Simulation summary

r2SCAN with spin–orbit coupling run on K2PtAs2 [Cmcm], valence-band holes (remark: The undoped crystal's own electrons and holes change the coefficient by 10 μV/K or more up to 10¹⁸ per cm³ at 300 K, up to 10²⁰ at 600 K and up to 10²⁰ at 900 K, and the second set's often at heavier doping and lower temperature too. Those values hang on the gap, and on giving electrons and holes the same relaxation time. r2SCAN usually makes a gap too narrow. HSE06 gives these bands a gap of 0.86 eV) finished: S (900 K, doping 1e+18 cm⁻³) = 26 μV K⁻¹, S (900 K, doping 1e+19 cm⁻³) = 43 μV K⁻¹, S (900 K, doping 1e+20 cm⁻³) = 156 μV K⁻¹, S (900 K, doping 1e+21 cm⁻³) = 71 μV K⁻¹
r2SCAN with spin–orbit coupling run on hexagonal-diamond Ge, valence-band holes (remark: The undoped crystal's own electrons and holes change the coefficient by 10 μV/K or more up to 10¹⁹ per cm³ at 300 K, up to 10¹⁹ at 600 K and up to 10²⁰ at 900 K, and the second set's often at heavier doping and lower temperature too. Those values, of which some even have their sign reversed, hang on the gap, and on giving electrons and holes the same relaxation time. r2SCAN can close a real gap. HSE06 gives these bands a gap of 0.29 eV) finished: S (900 K, doping 1e+18 cm⁻³) = -136 μV K⁻¹, S (900 K, doping 1e+19 cm⁻³) = -87 μV K⁻¹, S (900 K, doping 1e+20 cm⁻³) = 136 μV K⁻¹
r2SCAN with spin–orbit coupling run on CsHoS2 [R-3m], conduction electrons finished: S (900 K, doping 1e+18 cm⁻³) = -655 μV K⁻¹, S (900 K, doping 1e+19 cm⁻³) = -457 μV K⁻¹, S (900 K, doping 1e+20 cm⁻³) = -263 μV K⁻¹, S (900 K, doping 1e+21 cm⁻³) = -100 μV K⁻¹
HSE06 with spin–orbit coupling run on ordered In0.25Ga0.75As [P-43m], conduction electrons finished: S (900 K, doping 1e+18 cm⁻³) = -294 μV K⁻¹, S (900 K, doping 1e+19 cm⁻³) = -141 μV K⁻¹
r2SCAN with spin–orbit coupling run on In2WO6 [P42/mnm], conduction electrons finished: S (900 K, doping 1e+18 cm⁻³) = -602 μV K⁻¹, S (900 K, doping 1e+19 cm⁻³) = -404 μV K⁻¹, S (900 K, doping 1e+20 cm⁻³) = -216 μV K⁻¹, S (900 K, doping 1e+21 cm⁻³) = -81 μV K⁻¹
r2SCAN with spin–orbit coupling run on Hg3TeS2 [Cc], valence-band holes (remark: The undoped crystal's own electrons and holes change the coefficient by 10 μV/K or more up to 10¹⁹ per cm³ at 300 K, up to 10²⁰ at 600 K and up to 10²⁰ at 900 K, and the second set's often at heavier doping and lower temperature too. Those values, of which some even have their sign reversed, hang on the gap, and on giving electrons and holes the same relaxation time. r2SCAN usually makes a gap too narrow) finished: S (900 K, doping 1e+18 cm⁻³) = -50 μV K⁻¹, S (900 K, doping 1e+19 cm⁻³) = -26 μV K⁻¹, S (900 K, doping 1e+20 cm⁻³) = 162 μV K⁻¹, S (900 K, doping 1e+21 cm⁻³) = 118 μV K⁻¹
r2SCAN with spin–orbit coupling run on ordered Ba0.75Ca0.25Se [Cmmm], valence-band holes finished: S (900 K, doping 1e+18 cm⁻³) = 711 μV K⁻¹, S (900 K, doping 1e+19 cm⁻³) = 513 μV K⁻¹, S (900 K, doping 1e+20 cm⁻³) = 320 μV K⁻¹, S (900 K, doping 1e+21 cm⁻³) = 150 μV K⁻¹
HSE06 with spin–orbit coupling run on SrAlO(BO3) [Pccn], conduction electrons finished: S (900 K, doping 1e+18 cm⁻³) = -550 μV K⁻¹, S (900 K, doping 1e+19 cm⁻³) = -353 μV K⁻¹, S (900 K, doping 1e+20 cm⁻³) = -168 μV K⁻¹
r2SCAN with spin–orbit coupling run on TaSe3 [P21/m], valence-band holes (remark: The undoped crystal's own electrons and holes change the coefficient by 10 μV/K or more up to 10²⁰ per cm³ at 300 K, up to 10²¹ at 600 K and up to 10²¹ at 900 K, and the second set's often at heavier doping and lower temperature too. Those values hang on the overlap, and on giving electrons and holes the same relaxation time. r2SCAN can close a real gap. HSE06 gives these bands no gap) finished: S (900 K, doping 1e+18 cm⁻³) = 15 μV K⁻¹, S (900 K, doping 1e+19 cm⁻³) = 16 μV K⁻¹, S (900 K, doping 1e+20 cm⁻³) = 22 μV K⁻¹, S (900 K, doping 1e+21 cm⁻³) = 46 μV K⁻¹
r2SCAN with spin–orbit coupling run on ordered Hf0.75Ti0.25O2 [P-1], valence-band holes finished: S (900 K, doping 1e+18 cm⁻³) = 794 μV K⁻¹, S (900 K, doping 1e+19 cm⁻³) = 596 μV K⁻¹, S (900 K, doping 1e+20 cm⁻³) = 398 μV K⁻¹, S (900 K, doping 1e+21 cm⁻³) = 201 μV K⁻¹
HSE06 with spin–orbit coupling run on BiCuSF2 [Cmcm], valence-band holes finished: S (900 K, doping 1e+18 cm⁻³) = 731 μV K⁻¹, S (900 K, doping 1e+19 cm⁻³) = 534 μV K⁻¹, S (900 K, doping 1e+20 cm⁻³) = 342 μV K⁻¹, S (900 K, doping 1e+21 cm⁻³) = 186 μV K⁻¹
r2SCAN with spin–orbit coupling run on ABW-type CsAlSiO4, valence-band holes finished: S (900 K, doping 1e+18 cm⁻³) = 835 μV K⁻¹, S (900 K, doping 1e+19 cm⁻³) = 637 μV K⁻¹, S (900 K, doping 1e+20 cm⁻³) = 438 μV K⁻¹, S (900 K, doping 1e+21 cm⁻³) = 240 μV K⁻¹
HSE06 with spin–orbit coupling run on Y2VO4(AsO4) [I-4m2], conduction electrons finished: S (900 K, doping 1e+18 cm⁻³) = -733 μV K⁻¹, S (900 K, doping 1e+19 cm⁻³) = -534 μV K⁻¹, S (900 K, doping 1e+20 cm⁻³) = -338 μV K⁻¹, S (900 K, doping 1e+21 cm⁻³) = -153 μV K⁻¹
HSE06 with spin–orbit coupling run on CaO2 [C2/c], conduction electrons finished: S (900 K, doping 1e+18 cm⁻³) = -776 μV K⁻¹, S (900 K, doping 1e+19 cm⁻³) = -578 μV K⁻¹, S (900 K, doping 1e+20 cm⁻³) = -380 μV K⁻¹, S (900 K, doping 1e+21 cm⁻³) = -188 μV K⁻¹
HSE06 with spin–orbit coupling run on Ca3SiN3F [C2/c], valence-band holes finished: S (900 K, doping 1e+18 cm⁻³) = 819 μV K⁻¹, S (900 K, doping 1e+19 cm⁻³) = 621 μV K⁻¹, S (900 K, doping 1e+20 cm⁻³) = 423 μV K⁻¹, S (900 K, doping 1e+21 cm⁻³) = 227 μV K⁻¹
HSE06 with spin–orbit coupling run on BiTaO4 [I41/a], conduction electrons finished: S (900 K, doping 1e+18 cm⁻³) = -842 μV K⁻¹, S (900 K, doping 1e+19 cm⁻³) = -643 μV K⁻¹, S (900 K, doping 1e+20 cm⁻³) = -445 μV K⁻¹, S (900 K, doping 1e+21 cm⁻³) = -246 μV K⁻¹